Calculated properties

| compound | space group | case | functional | remark | result |
|---|---|---|---|---|---|
| In-site-doped InP (F-43m) with 6.1×10²⁰ Hg atoms per cm³ (3.12% of that sublattice) | - | ordered doping with neutral centers, lattice parameters constrained to undoped r2SCAN+rVV10 values, excluding spin-orbit coupling | HSE06 on r²SCAN geometries | not checked against measurements | root-mean-square matrix element for hole scattering by dopants, multiplied by the cell volume, at wavevector transfer 0.53 Å⁻¹ and 0.23 eV from the band edge 83 eV Å³ |
| single Sn atom adsorbed on monolayer 1T-SnS2 | - | not reacted with the substrate | GGA-PBEsol | the same calculation in r2SCAN+rVV10 missed its lab check; the program warned about an electronic state | atomic binding energy to the surface, referenced to the atom in vacuum (positive if bound) 2.93 eV |
| Mg3CdTe4 | P-43m | interstitial Cu, an ordered alloy, with the pure elements as reservoirs | rev-vdW-DF2 with HSE06 band edges | a lower state may be missing; not checked against measurements | formation energy with the Fermi level at midgap 0.99 eV; most stable charge state with the Fermi level at midgap 1 e |
| zinc-blende GaAs | F-43m | As on Ga's site next to interstitial H, net spin 0 μB at charge +1 and 1 μB at charge 0, in a metastable form at charge +1 | DD-r²SCAN | one charge is never the lowest (negative U); such values missed their lab check | emission FWHM at 0 K for electron capture in charge state +1 0.13 eV; emission linewidth at 0 K for hole capture by the 0 charge state 0.12 eV |
| shorted FeCAP made of (001)-oriented Pca21 Hf0.5Zr0.5O2 and (0001)-oriented, zirconium-terminated ZrB2 electrodes | - | 8-cation-layer film, cation-ordered, ZrB2 electrodes (AlB2 structure) strained to the film's lattice, monodomain, sharp interfaces, polarization referenced to the cubic fluorite phase | r²SCAN+rVV10 | the same calculation in HSE06 missed its lab check; the film became distorted at an interface | n-type SBH (polarization away from the interface) 1.02 eV; electron SBH at the interface on the head side of the polarization vector 0.31 eV |
| stack of two α-In2Se3-type Al2Te3 quintuple layers in the AbBcA BaCcB configuration with their tetrahedrally coordinated sides at the outer surfaces | - | site order: bottom to top, uppercase = anion | HSE06 on r²SCAN+rVV10 geometries | not checked against measurements | change in average atomic-site electrostatic potential from the bottom layer to the top layer 32.5 mV |
| TiO2(001) (anatase, hydroxylated, terminal OH at 4.7 nm⁻²) | - | S atom (in SH; bonded to H, and to Ti of the surface; accepting an H bond from O) of the adsorbed product of the step OH* + H2S → SH* + H2O, adsorbed at a surface density of 0.78 × 10¹⁴ per cm² | r²SCAN on r²SCAN+rVV10 geometries | the real surface's full reconstruction is left out; the product may have lower forms | ground-state partial charge on S from Bader analysis -0.44 e; Bader atomic charge q(S) in the core-hole final state, hole charge counted -0.27 e; gain in QTAIM electron population of the adsorbate due to the core hole (exaggerates the charge transfer) 0.40 |
| α-cristobalite SiO2(101) with 4.9 single silanols per nm² | - | Hf atom (in a molecule with no bond to the surface; bonded to 12 C) of intact adsorbed HfCp2Me2, coverage 0.61 per nm² | r²SCAN on r²SCAN+rVV10 geometries | - | ground-state partial charge on Hf from Bader analysis 2.12 e; Bader atomic charge q(Hf) in the core-hole final state, hole charge counted 1.99 e; gain in QTAIM electron population of the adsorbate due to the core hole (exaggerates the charge transfer) 0.05 |
| NiSi2 | - | open step along [11-2] on the (111) surface, fluorite structure, unreconstructed, terrace ending in a whole Si-Ni-Si layer, one layer high, from the vicinal (597) surface with terraces 13.3 Å wide, lowest-energy edge termination in PBEsol at midway chemical potentials, whose least coordinated atom is Si with 5 neighbours, stoichiometric | GGA-PBEsol | such dipoles came out smaller than the few measured ones | step-induced dipole moment μ per edge repeat (μ > 0 lowers the work function) -0.469 D |
| In2O3 with an amorphous structure | - | one H2 molecule, lowest-energy site in one cell, centered 2.14 Å from the nearest atom of the pristine glass, shortest contact H–O 1.98 Å | r²SCAN+rVV10 | not checked against measurements; a learned potential made the glass; for the intact gas, which may also react with the glass | insertion energy (from the gas phase, negative when bound) 0.58 eV; zero-point energy (ZPE) contribution to the energy of solution 0.16 eV |
| near-interface hydrogen interstitial in HfO2/SiO2/strained Si0.75Ge0.25(001) (lattice-matched in plane to Si) | - | 0.6 Å into the Si0.75Ge0.25 from interface 1, the upper (001) face of Si0.75Ge0.25 against SiO2, bonded to 2 Si at charge +1, bonded to 1 Si at charge -1 | HSE | one site in one model; a metastable level; this method missed its lab check; includes rebonding | vertical charge transition level above the Si0.75Ge0.25 VBM (charge 0 → +1) 0.24 eV; reorganisation energy released in charge state +1 after vertical charge transition from 0 0.49 eV; mass-weighted distortion ΔQ (+1/0) 3.1 amu^½ Å |
| c-BN | - | B vacancy, spin magnetic moments of 1 and 0 μB in charge states -2 and -3, respectively | r²SCAN | this method missed its lab check | triple acceptor level (−2/−3) above Ev 3.01 eV; triple acceptor level (−2/−3) below Ec 1.99 eV |